When Cu5AuSn2 in Amm2 (-2.25% biaxial strain in the (001) plane) is calculated with LDA+SOC, the density of states within about 0.2 eV of the Fermi level is 0.260 states/eV per atom.